Compound  System  Method  Remark  log10(r_net / s⁻¹) per site at 150 °C, competing reactions neglected  log10(r_net / s⁻¹) per site at 250 °C, competing reactions neglected  log10(r_net / s⁻¹) per site at 350 °C, competing reactions neglected
OH-terminated amorphous SiO2 (4.1 OH nm⁻²)  reaction [C5H13O2Si]* + Ru(PhEt)(Et-chd) → [C5H13O2Si]Ru(PhEt)* + Et-chd (Ru(PhEt)(Et-chd) = (1-ethyl-1,4-cyclohexadiene)(ethylbenzene)ruthenium) at a full inhibitor layer of trimethoxy(propyl)silane (bound by Si(nPr)(OMe)3 + H* → SiC5H13O2* + CH4O; 2.8 per nm²), less one molecule per cell,, A = 1.45 nm², P = 10 Pa  transition-state theory on optB88-vdW//r2SCAN+rVV10  not checked against measurements; from a constrained structure, not a true saddle; one patch of a glass that a learned potential made; the constraint may raise the top; the products lie above the transition state; the separated products may be too high; the slab has a lower form; with estimated vibrations  -25.1  -20.6  -17.6
amorphous Si3N4 film surface with NH2 and NH site densities of 4.3 and 4.3 nm⁻², respectively  reaction N-H* + Ru(EtCp)2 → N-Ru(EtCp)* + EtCpH (Ru(EtCp)2 = bis(ethylcyclopentadienyl)ruthenium) at a full inhibitor layer of acetylacetone (enol) (bound by Hacac + NH2* → C5H7O2* + NH3; 3.4 per nm²), less one molecule per cell,, A = 1.16 nm², P = 10 Pa  transition-state theory on optB88-vdW//r2SCAN+rVV10  not checked against measurements; its edge-sharing tetrahedra may be unusually reactive; one patch of a glass that a learned potential made; the slab has a lower form; with estimated vibrations  -26.8  -22.0  -18.7